{"formula": "GB diffusion of Pt in the Σ5 (310)[001] symmetric tilt GB of fcc Cu", "xc": "DFT (r2SCAN)", "remark": "this method missed its lab check", "Em(Pt_Cu–V_Cu) along [001] [eV]": 0.89, "Em(Pt_Cu–V_Cu) along [1-30] [eV]": 1.08, "Em^[001] (Pt interstitial/interstitialcy) [eV]": 1.08, "Em^[1-30] (Pt interstitial/interstitialcy) [eV]": 1.18}